Within OFR2, Ag substituting for In in MgAuIn (space group F-43m) (1 in 16) (remark: doubtful: it includes the strain energy of another functional's geometry) is found to have a substitutional energy of 0.69 eV. A N substitutional on O (N_O) (site 3 of 3) in β-Li3PO4 (space group Pmn21, #31) (1 in 16) was studied in r²SCAN, where its substitutional energy equals 5.49 eV. A Ta substitutional on Mo (Ta_Mo) in A15 Mo3Ge (space group Pm-3n, #223) (1 in 24) was studied in LDA (remark: doubtful: it includes the strain energy of another functional's geometry), where its substitutional energy equals -0.36 eV. A Zr substitutional on La (Zr_La) (next to 4 Al and 4 Mg) in MgLa3Al2 (space group P-3m1, #164) (1 in 18) was studied in rev-vdW-DF2 (remark: doubtful: it includes the strain energy of another functional's geometry), where its substitutional energy equals 0.55 eV. Within HSE06, a F substitutional on O (F_O) in LaRu4Cu3O12 (space group Im-3, #204) (1 in 24) (remark: doubtful: the cell isn't fully relaxed) is found to have a substitutional energy of -0.94 eV. Within HSE06, an Y substitutional on La (Y_La) (next to 2 Si and 4 Te) in La5SiTe4 (space group I4/m, #87) (1 in 20) (remark: doubtful: it includes the strain energy of another functional's geometry) is found to have a substitutional energy of 0.52 eV. Within vdW-DF2, I substituting for Se in Ba4BiSe2 (space group I41/amd) (1 in 8) (remark: doubtful: it includes the strain energy of another functional's geometry) is found to have a substitutional energy of 1.22 eV. Within HSE06, Te substituting for S in CdHg2S2Se (space group Cmc21) (1 in 12) is found to have a substitutional energy of 0.26 eV. Ta substituting for Mo in Ti2WMoC3 (space group P1) (1 in 4) was studied in r2SCAN+SOC (remark: doubtful: it includes the strain energy of another functional's geometry), where its substitutional energy equals -0.77 eV. Within r2SCAN+rVV10, Ag substituting for Sr (8-fold site) in Sr3Sn2O7 (space group Cmcm) (1 in 6) is found to have a substitutional energy of 7.49 eV. Ru substituting for Rh in Sr2Rh2Ga3 (space group C2/m) (1 in 8) was studied in PBEsol, where its substitutional energy equals 1.10 eV. In substituting for Zn in ScAg2ZnF7 (space group Imm2) (1 in 4) was studied in HSE06 (remark: doubtful: it includes the strain energy of another functional's geometry), where its substitutional energy equals 1.41 eV. A Ni substitutional on Ag (Ni_Ag) (site 2 of 3) in Ag2Cu (space group P-3m1, #164) (1 in 24) was studied in HSE06, where its substitutional energy equals 0.86 eV. An In substitutional on Al (In_Al) in Sr2Pd4Zn3Al (space group P-4m2, #115) (1 in 4) was studied in PET-MAD-S 1.6 (machine-learned potential), where its substitutional energy equals 0.12 eV. N substituting for O in Rb7Au5O2 (space group Immm) (1 in 4) was studied in LDA (remark: doubtful: it includes the strain energy of another functional's geometry), where its substitutional energy equals 4.40 eV. Within MACE-MPA-0 (machine-learned potential), a Co substitutional on Pd (Co_Pd) (8-fold site) in Ti3Pd4 (space group R-3, #148) (1 in 16) is found to have a substitutional energy of 0.12 eV. A Be substitutional on B (Be_B) in InAl2BP4 (space group Amm2, #38) (1 in 4) was studied in rMS-RPBEl (remark: doubtful: it includes the strain energy of another functional's geometry), where its substitutional energy equals -1.17 eV. Within LAK, a substitutional Al dopant (Al_Cr) (12-fold site) in Cr (space group Pm-3n, #223) (1 in 32) (remark: doubtful: it includes the strain energy of another functional's geometry) is found to have a substitutional energy of -0.15 eV. Within vdW-DF-C09, Zr substituting for Sc (8-fold site) in Sc4IrPt2Zn (space group R-3m) (1 in 16) (remark: doubtful: it includes the strain energy of another functional's geometry) is found to have a substitutional energy of 0.64 eV. Si substituting for Ge in Be2SnGeP4 (space group I-4) (1 in 4) was studied in HSE06, where its substitutional energy equals -0.39 eV. A Br substitutional on Se (Br_Se) (site 1 of 4) in TiZr2TaSe8 (space group C2/m, #12) (1 in 16) was studied in r²SCAN (remark: doubtful: it includes the strain energy of another functional's geometry), where its substitutional energy equals -0.34 eV. Fe substituting for Al in Ca4Al6O13 (space group I-43m) (1 in 12) was studied in r²SCAN (remark: doubtful: two programs disagree under PBEsol), where its substitutional energy equals 4.55 eV. Within HSE06, a substitutional Sn dopant (Sn_Te) in Te (space group P3121, #152) (1 in 27) (remark: doubtful: it includes the strain energy of another functional's geometry) is found to have a substitutional energy of 0.56 eV. Within SevenNet-l3i5 (machine-learned potential), Mn substituting for Ru (site 2 of 2) in NbRu3 (space group I4/mmm) (1 in 24) is found to have a substitutional energy of -0.26 eV. Within HSE06, a C substitutional on N (C_N) (next to 3 Ga and 1 In) in InGa3N3As (space group Cm, #8) (1 in 12) (remark: doubtful: it includes the strain energy of another functional's geometry) is found to have a substitutional energy of 1.91 eV. A B substitutional on Si (B_Si) (site 2 of 2) in PdSi3P4 (space group I-42m, #121) (1 in 12) was studied in MS2 (remark: doubtful: it includes the strain energy of another functional's geometry), where its substitutional energy equals 0.49 eV. Within PBEsol, Sn substituting for As in Sc10Sb3As3 (space group P-62m) (1 in 6) is found to have a substitutional energy of 0.97 eV. Within r²SCAN, a Te substitutional on P (Te_P) in a sheet of LiAlP2S6 (1 in 8) (remark: doubtful: it includes the strain energy of another functional's geometry) is found to have a substitutional energy of 3.38 eV. Within LDA, a Mg substitutional on Zn (Mg_Zn) (site 1 of 3) in CaZn11 (space group I41/amd, #141) (1 in 22) (remark: doubtful: it includes the strain energy of another functional's geometry) is found to have a substitutional energy of -0.24 eV. Ta substituting for W in Sr2CaWN4 (space group Pmn21) (1 in 4) was studied in MACE-MPA-0 (machine-learned potential), where its substitutional energy equals -0.46 eV. A P substitutional on Se (P_Se) in a sheet of PtTa2S4Se2 (1 in 10) was studied in r²SCAN, where its substitutional energy equals 1.24 eV. A Pt substitutional on Ir (Pt_Ir) (site 2 of 3) in La4Ir3Ga (space group Pmm2, #25) (1 in 12) was studied in PBEsol, where its substitutional energy equals -1.00 eV.